Formula; Symmetry; Case; Functional; Remark; Result
Ir4Ni5; I4/mmm, no. 139; -; PET-OMat-S (machine-learned potential); -; lowest zone-centre optic mode frequency (negative when imaginary) 117.2 cm^-1
As3CsK; Fmmm, no. 69; -; r2SCAN+D4; -; V/N 35.7 Å³/atom
Zr2Sn3Se10; C2/m; -; LDA (VWN); -; harmonic average of the effective mass of holes over crystal directions 0.338 m0
Ge2NiRuTi2(100) surface; Pmn21, no. 31; 5.7 Å thick layer; HSE03; doubtful: the cells may differ in a second way, such as a distortion that only some of them made, so their differences needn't come from the stated change; E_vac − EF 4.47 eV